Q: What does r2SCAN give for a neutral vacant Sb site (Va(Sb)) in tetragonal LaZnSbO (P4/nmm, No. 129) (antimony chemical potential at its upper limit)?
A: The defect formation enthalpy ΔHf is 1.5 eV.

Task: estimate the HSE06 result for the La-vacancy pair (La(Hf)–Va(O)) in monoclinic ordered Hf0.5Zr0.5O2 (Pc, No. 7) (ordered alloy phase).
Answer: trap level Et − Ev (-/2-) 5.17 eV, trap depth Ec − Et (-/2-) 0.41 eV, trap level Et − Ev (2-/3-) 5.19 eV and trap depth Ec − Et (2-/3-) 0.39 eV

Q: What does r2SCAN give for the orthorhombic Sr2Ta2O7 (110) surface (Cmcm, No. 63) (SrO-terminated, with O beneath)?
A: The displacement of surface strontium atoms away from the middle of the slab is -0.17 angstrom and the displacement of surface oxygen atoms away from the middle of the slab is -0.01 angstrom.

Task: estimate the r2SCAN result for the (001) surface of B2AsP (I-42d) (ending in half a plane of B over AsP, from the bulk band edges).
Answer: ionization potential 5.0 eV